Simulation summary

| crystal | case | functional | remark | bond dissociation energy at 0 K [eV] |
|---|---|---|---|---|
| gas-phase dissociation CoCp(N2) → Co(N2) + Cp | - | PBE0-D3(BJ)//ωB97X-D3(BJ) | not checked against measurements; a ground state's spin is unsure | 3.69 |
| reaction CCl2I2(g) → CCl2I(g) + I(g) | - | CCSD(T)//ωB97X-D3(BJ) | not checked against measurements | 1.60 |
| gas-phase dissociation AlEtCl → AlCl + C2H5 | - | PBE0-D3(BJ)//ωB97X-D3(BJ) | not checked against measurements | 1.32 |
| reaction C2H6(g) → C2H5(g) + H(g) | parent molecule: ethane | ωB97M-V//ωB97X-D3(BJ) | not checked against measurements | 4.27 |
| the gas-phase dissociation CHF2CHF → C2HF3 + H | parent molecule: 1,2,2-trifluoroethyl radical | B2GP-PLYP-D3(BJ)//ωB97X-D3(BJ) | not checked against measurements | 1.84 |
| gas-phase dissociation RhCp(PF3) → RhCp + PF3 | - | PBE0-D3(BJ)//ωB97X-D3(BJ) | not checked against measurements; a ground state's spin is unsure | 1.93 |
| the gas-phase dissociation CH2FBr → CH2Br + F | - | r2SCAN-D4//ωB97X-D3(BJ) | not checked against measurements | 4.53 |
| the gas-phase dissociation InMe2(SiH3) → InMe(SiH3) + CH3 | - | B2GP-PLYP-D3(BJ)//ωB97X-D3(BJ) | not checked against measurements | 2.59 |
| gas-phase dissociation AlH2(OEt) → AlH2 + OEt | - | r2SCAN-D4//ωB97X-D3(BJ) | not checked against measurements; a structure keeps a stray imaginary mode | 4.63 |
| gas-phase dissociation ZnCl(NMe2) → Zn(NMe2) + Cl | - | PBE0-D3(BJ)//ωB97X-D3(BJ) | not checked against measurements | 4.53 |
| the gas-phase dissociation BMeEt → BMe + C2H5 | - | ωB97M-V//ωB97X-D3(BJ) | not checked against measurements | 2.96 |
| gas-phase dissociation ZrCl4(PMe3) → ZrCl4 + PMe3 | - | ωB97M-V//ωB97X-D3(BJ) | not checked against measurements | 1.02 |
| reaction B2Cl4(g) → BCl2BCl(g) + Cl(g) | parent molecule: diboron tetrachloride | PBE0-D3(BJ)//ωB97X-D3(BJ) | not checked against measurements | 4.64 |
| gas-phase dissociation Mo(EtCp)H2 → Mo(EtCp)H + H | - | ωB97M-V//ωB97X-D3(BJ) | not checked against measurements; a ground state's spin is unsure | 2.85 |
| gas-phase dissociation BBr3(PMe3) → BBr3 + PMe3 | - | PBE0-D3(BJ)//ωB97X-D3(BJ) | not checked against measurements | 1.68 |
| the gas-phase dissociation Te(OH)(OEt) → Te(OH) + OEt | - | PBE0-D3(BJ)//ωB97X-D3(BJ) | not checked against measurements; a structure keeps a stray imaginary mode | 2.20 |
| gas-phase dissociation Ga(acac) → Ga + acac | acac: acetylacetonato | B2GP-PLYP-D3(BJ)//ωB97X-D3(BJ) | not checked against measurements | 4.48 |
| gas-phase dissociation AsH(OMe) → AsH + OCH3 | - | CCSD(T)//ωB97X-D3(BJ) | not checked against measurements | 2.79 |
| gas-phase dissociation GeMe3F → GeMe3 + F | - | ωB97M-V//ωB97X-D3(BJ) | not checked against measurements | 5.76 |
| the gas-phase dissociation BF(NH3) → BF + NH3 | - | r2SCAN-D4//ωB97X-D3(BJ) | not checked against measurements | 0.08 |
| gas-phase dissociation Ti(NHMe)(OMe)3 → Ti(OMe)3 + NHMe | - | B2GP-PLYP-D3(BJ)//ωB97X-D3(BJ) | not checked against measurements | 3.29 |
| reaction CH2FCH2(g) → CH2FCH(g) + H(g) | parent molecule: 2-fluoroethyl radical | CCSD(T)//ωB97X-D3(BJ) | not checked against measurements; a ground state's spin is unsure | 4.63 |
| gas-phase dissociation Si(OEt)4 → Si(OEt)3 + OEt | - | B2GP-PLYP-D3(BJ)//ωB97X-D3(BJ) | not checked against measurements; a structure keeps a stray imaginary mode | 5.31 |
| reaction CHClBr(g) → CHCl(g) + Br(g) | - | ωB97M-V//ωB97X-D3(BJ) | not checked against measurements; a ground state's spin is unsure | 2.86 |
| gas-phase dissociation VCl3(NHMe) → VCl3 + NHMe | - | r2SCAN-D4//ωB97X-D3(BJ) | not checked against measurements | 3.06 |
| reaction COBr(g) → CO(g) + Br(g) | - | ωB97M-V//ωB97X-D3(BJ) | not checked against measurements | -0.15 |
| the gas-phase dissociation SnMeCl → SnMe + Cl | - | ωB97M-V//ωB97X-D3(BJ) | not checked against measurements | 3.99 |
| reaction IrCl2Br(g) → IrClBr(g) + Cl(g) | - | r2SCAN-D4//ωB97X-D3(BJ) | not checked against measurements | 2.78 |
| Pd + I dissociation channel of the isolated PdI molecule | - | B2GP-PLYP-D3(BJ)//ωB97X-D3(BJ) | not checked against measurements; includes a large, rough spin-orbit shift | 1.99 |
| loss of OH from Pd(OH)2 to give Pd(OH) in the gas phase | - | CCSD(T)//ωB97X-D3(BJ) | not checked against measurements | 2.50 |
| the gas-phase dissociation CH3CCl3 → CH3CCl2 + Cl | parent molecule: 1,1,1-trichloroethane | ωB97M-V//ωB97X-D3(BJ) | not checked against measurements | 3.16 |
| the gas-phase dissociation MoCl2(NMe2) → MoCl(NMe2) + Cl | - | PBE0-D3(BJ)//ωB97X-D3(BJ) | not checked against measurements | 4.30 |